Computed values

SiC in F-43m, Ga on Si's site at the C core of the Lomer edge dislocation, Burgers vector 1/2⟨110⟩, line along ⟨110⟩, glide plane (001), core structure: 5/7 ring, one defect per 12.3 Å of line / dielectric-dependent r2SCAN hybrid on r2SCAN geometries (remark: the same calculation in r2SCAN missed its lab check in Si; the crystal between the cell's cores is strongly sheared) / Eb to the dislocation (q = -1, Eb > 0 attractive): 1.35 eV
Si in Fd-3m, cobalt replacing silicon at the Shockley partial of 90° character, Burgers vector 1/6⟨112⟩, line along ⟨110⟩, glide plane (111), core structure: glide set, with the double-period reconstruction, one defect per 15.4 Å of line / dielectric-dependent r2SCAN hybrid on r2SCAN geometries (remark: the same calculation in r2SCAN missed its lab check) / dislocation binding energy with the Fermi level at the middle of the band gap, positive if attractive, defect charge -1 in the bulk and 0 at the dislocation core: 0.84 eV
InP in F-43m, Se on P's site at the In core of the 30° Shockley partial, Burgers vector 1/6⟨112⟩, line along ⟨110⟩, glide plane (111), core structure: glide set, with its core atoms paired along the line, one defect per 16.7 Å of line / DFT-r2SCAN (remark: this method missed its lab check in Si; includes the potential of a charged line, which depends on the cell) / defect–dislocation interaction energy, attraction counted as positive, Fermi energy 0.56 eV above the valence band edge: 0.29 eV / defect–dislocation interaction energy, attraction counted as positive, Fermi energy 1.01 eV above the valence band edge: 0.29 eV
AsB in F-43m, N substituting for As at the As core of a 30° Shockley partial, Burgers vector 1/6⟨112⟩, line along ⟨110⟩, glide plane (111), core structure: glide set, with its core atoms paired along the line, one defect per 13.5 Å of line / DFT-r2SCAN (remark: this method missed its lab check in Si; includes the potential of a charged line, which depends on the cell) / defect–dislocation interaction energy, attraction counted as positive, Fermi energy 0.11 eV above the valence band edge: 1.04 eV / defect–dislocation interaction energy, attraction counted as positive, Fermi energy 0.7 eV above the valence band edge: 2.22 eV